compound  system  theory  remark  quadrupole coupling eQVzz/h of ²⁷Al [MHz]  net spin on the atom (in its Voronoi cell) [electrons]
θ-Al2O3  Mg–vacancy defect pair (Mg_Al–V_Al), charge -1, spin 3/2, on the Al site with 4 O at a mean 1.77 Å and the Al site with 6 O at a mean 1.93 Å, about Cs symmetry, nucleus: Al with 6 O at 1.82 to 1.95 Å, 4.78 Å from the atom with the most spin, mean of 2 alike  DD-PBE0 on HSE06 geometries  the ground state is unsure  5.19  -0.009
w-AlN  Li–Zn defect pair (Li_Al–Zn_Al), charge -1, spin 1, about Cs symmetry, nucleus: Al with 4 N at 1.87 to 1.91 Å, 1.91 Å from the atom with the most spin  DD-PBE0 on HSE06 geometries  -  5.51  0.001